KHCO₃ in P2₁/c, #14 / r2SCAN with spin–orbit coupling / spin-orbit-induced spin splitting in the valence band 0.00 meV / α (VB spin splitting) 0.00 eV Å / energy separation of the spin-split conduction bands 0.00 meV / spin-splitting parameter α of the conduction band 0.00 eV Å
C₈H₁₀Cl₂MnN₄O₂ in C2/c, #15 / r2SCAN+rVV10 / Vzz at the Mn nucleus -0.74 ×10²¹ V/m² / asymmetry parameter of the electric field gradient at Mn 0.93 / unsigned quadrupole coupling constant (QCC) of Mn 5.89 MHz / maximum manganese nuclear quadrupole resonance (NQR) frequency 1.58 MHz / Vzz at the O nucleus -14.8 ×10²¹ V/m² / asymmetry parameter of the electric field gradient at O 0.79